We ran PBEsol+D3(BJ) on LuAlHF5 [I4mm] and found that its heat of formation is -3.32 eV per atom.
We ran r²SCAN on V(Ru)[0] in tetragonal RuZr2Ge2 [P4/mbm] (30-atom cell) and found that its near-Fermi-level density of states (DOS, window half-width ≈ 0.4 eV) is 0.380 states/eV per atom.
When Se substituting for Ru in RuAl2 [Fddd] (1 in 8) is calculated with r2SCAN+rVV10, the computed energy gap between occupied and unoccupied states is 0.000 eV.
When BaPt2In [P63/mmc] is calculated with optPBE-vdW (remark: doubtful), the near-Fermi-level density of states (DOS, window half-width ≈ 0.4 eV) is 0.401 states/eV per atom.
When a (100)-oriented surface of tetragonal TaHfSi [P4/nmm] (7.6 Å film) is calculated with rev-vdW-DF2, the electron work function is 4.39 eV.
We ran HSE on S(Se) in B4 magnesium selenide (6.25% S) and found that its a is 4.216 Å, its c is 6.790 Å, its mean distance between the dopant and its 4 nearest neighbours is 2.475 Å and its lattice volume change on a per-atom basis is -0.945 %.
We ran HSE on monoclinic BaN3Cl [P21/m] and found that its a is 5.606 Å, its length of lattice vector b is 4.529 Å and its c is 7.916 Å.
When a (010)-oriented surface of triclinic MoNb3Ta [P-1] (10.3 Å film) is calculated with r2SCAN+SOC, the electron work function is 3.69 eV.
When a (100)-oriented surface of monoclinic CrTa5 [C2/m] (9.7 Å film) is calculated with mBEEF, the electron work function is 3.88 eV.
We ran GGA-PBEsol on orthorhombic VCs3O2S2 [Imm2] and found that its conduction-band effective mass is 1.71 mₑ.
We ran r2SCAN+D3(BJ)-ATM on cubic strontium indium oxide [Fd-3m] and found that its heat of formation is -2.22 eV per atom.
When Se(S) (next to 3 Cd and 1 Mn) in tetragonal MnCd4S5 [I-4] (1 in 15) is calculated with r²SCAN, the net spin magnetization integrated over the cell is 15 μ_B and the largest local magnetic moment (spin contribution) is 4.365 μ_B.